Calculated properties

compound; space group; method; ħω of the lowest plasmon [eV]
ytterbium palladium boride YbPd3B; Pm-3m, No. 221; r2SCAN meta-GGA; 12.90